Simulation summary

In experiments on CaWO4 (I41/a), the bulk modulus is 78 GPa. Within r²SCAN, tetragonal CaWO₄ (I4₁/a, no. 88) is found to have a bulk modulus of 85 GPa.
monoclinic Ca₂MnTiO₆ (P2₁/c, no. 14) was studied in r2SCAN+U, where its density equals 4.32 g/cm³ and its energy above competing phases equals -7 meV/atom.
CuSnF6 (P-1) was studied in r2SCAN+U, where its density equals 4.68 g/cm³ and its energy above competing phases equals -50 meV/atom.
Within Boltzmann equation in r2SCAN+rVV10, BaMgTe2 (Pnma) is found to have a mean width of the phonons, as a share of their frequency, in r2SCAN with dispersion forces at 300 K of 15.1 %.
Within r²SCAN, ScPtCu2 (I4/mmm) is found to have a resistivity at 300 K of 10.0 μΩ cm.
monoclinic NbO(AsO₄) (Cc, no. 9) was studied in DD-r2SCANH with spin-orbit coupling, where its calculated band gap equals 6.21 eV.
Within Boltzmann equation in PET-MAD, on a structure that the potential relaxed and DFT didn't, trigonal Ca₄As₂O₉ (P-3c1, no. 165) (temperature: 300) is found to have a share of the lattice thermal conductivity that is tunnelling between modes at 300 K by the Boltzmann equation in a learned potential of 33.27 %, a share of the heat-carrying phonons' scattering that is by four-phonon collisions at 300 K by the Boltzmann equation in a learned potential of 8.3 %, a free path beyond which half of the heat is carried at 300 K by the Boltzmann equation in a learned potential of 4.9 nm, a lattice thermal conductivity along a at 300 K by the Boltzmann equation in a learned potential of 1.78 W/(m K), a lattice thermal conductivity along b at 300 K by the Boltzmann equation in a learned potential of 1.78 W/(m K) and a lattice thermal conductivity along c at 300 K by the Boltzmann equation in a learned potential of 2.27 W/(m K).
Within r²SCAN, cubic MgCo₄Zn (F-43m, no. 216) is found to have a net moment of 1.11 μB per atom.
Within r2SCAN+rVV10, hexagonal Dy₄Tl₅ (P6₃/mcm, no. 193) is found to have a density of 11.60 g/cm³ and a states at Fermi level of 0.54 per eV per atom.
Within HSE, rhombohedral Sr₄V₄O₁₁ (R-3m, no. 166) is found to have a calculated least direct gap of 2.16 eV and a calculated band gap with spin-orbit coupling of 2.12 eV.
Within r²SCAN, zinc-blende MgTe(100) surface is found to have a surface energy of 0.55 J/m².
Experimentally, Ni2Si (Pnma) has a density of 7.2 g/cm³ (290 K). hexagonal Ni₂Si (P-62m, no. 189) was studied in r²SCAN, where its density equals 7.51 g/cm³, its energy above competing phases equals -42 meV/atom, its cohesive energy equals 5.18 eV/atom and its states at Fermi level equals 0.30 per eV per atom.
Within r²SCAN, minrecordite (CaZn(CO₃)₂) is found to have a shear modulus of 42 GPa and a Young's modulus of 111 GPa.
Within MPB, on r2SCAN with the gap of HSE06, trigonal GaSiO₃ (P-31m, no. 162) is found to have a least pitch of two waveguides at 532 nm of 1263 nm.
The (110) surface of Al2SbAs (I-42d) was studied in r²SCAN, where its surface energy equals 0.72 J/m².
Within r²SCAN, the (10-1) surface of YTa3N6 (P21/m) (remark: may be polar) is found to have a surface energy of 1.33 J/m².
La2SeS2 (P-3m1) was studied in Boltzmann equation in r2SCAN, where its share of the lattice thermal conductivity that is tunnelling between modes at 300 K by the Boltzmann equation in r2SCAN equals 3.22 %, its ratio of the lattice thermal conductivity in r2SCAN at 300 K in the best direction to that in the worst equals 1.09, its lattice thermal conductivity in r2SCAN at 300 K in the worst direction equals 2.63 W/(m K), its mean width of the phonons, as a share of their frequency, in r2SCAN at 300 K equals 2.2 % and its mean lattice thermal conductivity at 300 K by the Boltzmann equation in r2SCAN equals 2.71 W/(m K).
Within a switching path (energies and Berry phases in r2SCAN+rVV10), orthorhombic Y₃GaO₆ (Cmc2₁, no. 36) is found to have an ideal switching field of 192.0 MV/cm.
hexagonal Nd₂ZnSi₃ (P6/mmm, no. 191) was studied in r²SCAN, where its ratio of the second-greatest to the greatest of the three principal plasma energies equals 1, its share of sunlight that a flat surface absorbs equals 43 %, its transmittance of daylight through a film 10 nm thick equals 25 %, its plasmonic quality −ε1/ε2 at 300 nm equals 0.147, its reflectance at 300 nm equals 47 % and its contrast of the reflectance between polarisations at 300 nm equals 19 points.
La4PtSe3 (Cmmm) was studied in r2SCAN+rVV10, where its energy of formation equals -1.99 eV per atom.
rhombohedral Tb₂H₄Se (R-3m, no. 166) was studied in PBEsol, with HSE06's band energies (remark: not converged), where its electron mobility along c equals 190 cm²/(V s).
Within r²SCAN, hexagonal Ru₂B₃ (P6₃/mmc, no. 194) is found to have an energy of formation of -0.36 eV per atom.
Within r2SCAN+rVV10, tetragonal In₃Se₄(110) surface (I-42m, no. 121) is found to have a surface energy of 0.29 J/m².
Within r2SCAN with independent particles and HSE06's gap, at 589 nm, Cu2GaBS4 (I-4) (gap: HSE06, wavelength: 589, thickness: 500) is found to have a refractive index at 589 nm, if that lies below the direct gap of 2.77 and a birefringence at 589 nm, if that lies below the direct gap of 0.010.
Within GGA-PBEsol, CrB-type ScSi is found to have an energy of formation of -0.91 eV per atom.
Within r2SCAN+rVV10, tetragonal CaHg₄ (I4/m, no. 87) is found to have a shear modulus of 9 GPa and a Young's modulus of 24 GPa.
monoclinic Zr₄Ga₂S (C2/m, no. 12) was studied in r²SCAN, where its volume equals 19.5 Å³ per atom.
orthorhombic TlSn₂Se₃(010) surface (Immm, no. 71) was studied in r2SCAN+rVV10, where its surface energy equals 0.30 J/m².
rhombohedral AlAsO₃ (R-3, no. 148) was studied in r2SCAN+rVV10, where its volume equals 12.3 Å³ per atom.
Within r²SCAN, the (11-3) surface of MgNi3P2 (C2/m) (no spin) is found to have a work function of 4.62 eV.
orthorhombic MgB₄ (Pnma, no. 62) (temperature: 900, bands: hse06, carriers: electrons, doping: 19) was studied in r2SCAN's bands fitted to HSE06's (with spin-orbit coupling), where its band gap of the bands used, in HSE06 with spin-orbit coupling equals 0.67 eV.
Within r2SCAN with independent particles and HSE06's gap, Cu2BeGeSe4 (I-42m) is found to have a spread of the onset of absorption between polarisations of 0.30 eV and an electronic permittivity by independent particles of 9.14.